DFT results

Lu₈Y₇MoO₁₈(O₂)₇ in Cm; DFT (r2SCAN); formation energy: -3.10 eV per atom
KSmGeSe₄ in P2₁; r2SCAN+rVV10; formation energy: -1.33 eV per atom
SrSCl in Immm; DFT (r2SCAN); formation energy: -2.23 eV per atom
YPd3S4 in Pm-3n; DFT (r2SCAN); formation energy: -1.05 eV per atom
TiNbB₂ in Amm2; r2SCAN+rVV10; formation energy: -0.90 eV per atom
LaB₂O₄F in Pbca; DFT (r2SCAN); formation energy: -3.22 eV per atom
TaNb6Sb in Pm-3; DFT-PBEsol; formation energy: -0.18 eV per atom
CsKS in P4/nmm; r2SCAN+rVV10; formation energy: -1.28 eV per atom
Sr₂Rh₂Cu in Immm; DFT (r2SCAN); formation energy: -0.22 eV per atom
Gd3Te4 in C2/m; DFT (r2SCAN); formation energy: -1.66 eV per atom
Gd₂Ni₂Zn in Immm; DFT (r2SCAN); formation energy: -0.38 eV per atom
Ag2InTe3 in C2/m; r2SCAN+rVV10; formation energy: -0.17 eV per atom